DFT results

| Formula | Space group | Method | Remark | Result |
|---|---|---|---|---|
| Hg1 S2 Se1 Zn2 | P3m1 | SCAN+rVV10 | - | hole eff. mass (directional harmonic avg.) 0.248 m0 |
| Cs-Rb-Au-Bi compound Cs₃Rb₂AuBi₂ | R3̄m | LDA | - | hole eff. mass (directional harmonic avg.) 0.760 m0; Voigt–Reuss–Hill shear modulus 7.24 GPa; Hill-averaged Young's modulus 19.40 GPa; C11 37.53 GPa; C12 16.51 GPa; C13 8.08 GPa |
| YAsO₄ (yttrium orthoarsenate) | P6₂22 | GGA-PBEsol | doubtful | hole eff. mass (directional harmonic avg.) 3.601 m0 |
| S2 Se1 Te2 Zn5 | Cm | r2SCAN+rVV10 | doubtful | hole eff. mass (directional harmonic avg.) 0.301 m0 |